Task: estimate the r2SCAN result for an O atom (bonded to 3 In; 3.94 Å from the defect) at interstitial H (charge -1; as H on metal; nearest metals In at 1.8 Å, Ga at 2.7 Å, Zn at 2.9 Å, Ga at 2.9 Å and In at 2.9 Å) in amorphous InGaZnO4 cooled from the melt at 3 K/ps (remark: not checked against measurements; a learned potential made the glass; usually not the lowest form at this charge; includes a lasting rearrangement of the glass; without the cell's charged background, about 0.2 eV higher per unit of positive charge; with the core hole its sign may differ).
Answer: initial-state O 1s binding-energy shift (relative to its element's mean in the defect-free film) -0.21 eV and initial-state O 1s binding-energy shift (relative to the same atom without the defect) 0.20 eV